DFT results

1. O3W (001) surface [P21/c]: r²SCAN+U+rVV10 surface energy 0.60 J/m^2
2. AlS8Ta4 [P63/mmc]: DFT-r2SCAN B_0 95 GPa
3. InRh12Sb10Se13 [P1]: r²SCAN+rVV10 crystal density 8.41 g cm⁻³, energy relative to competing phases 26 meV atom⁻¹, atomization energy per atom 4.38 eV/atom, DOS(E_F) 0.18 per eV per atom
4. Be3S24Zn22 [P1]: DFT-r2SCAN atomic volume 19.1 Å³ per atom
5. Al6Pd2Pt [P3m1]: DFT-r2SCAN heat of formation -0.70 eV/atom
6. Cs2F2GdH4Na [I4/mmm]: PBEsol, at the ground state's structure estimated depth of the Ce³⁺ 5d level below the conduction band edge 0.82 eV
7. CaGa2Sb2 [R-3m]: DFT-HSE06 theoretical bandgap 0.00 eV
8. Cr5Se8 [C2/m]: DFT-r2SCAN crystal density 5.28 g cm⁻³, energy relative to competing phases 46 meV atom⁻¹, atomization energy per atom 3.65 eV/atom, DOS(E_F) 0.24 per eV per atom
9. AlFe3Ni4 [I4/mmm]: DFT-r2SCAN shear elastic modulus 81 GPa, Young's modulus E 212 GPa
10. Be2CaCdF8 [I-4m2]: DFT-r2SCAN theoretical bandgap 6.84 eV
11. BBe2N4P (010) surface [Pc]: DFT-r2SCAN surface energy 3.57 J/m^2
12. CoGeZn [P4/nmm]: DFT-r2SCAN shear elastic modulus 61 GPa, Young's modulus E 158 GPa